Computed values

| Crystal | Space group | Theory | Remark | Formation energy [eV per atom] |
|---|---|---|---|---|
| Au2Sn | I4/mcm | DFT-HSE06 | doubtful: it includes the strain energy of another functional's geometry | -0.02 |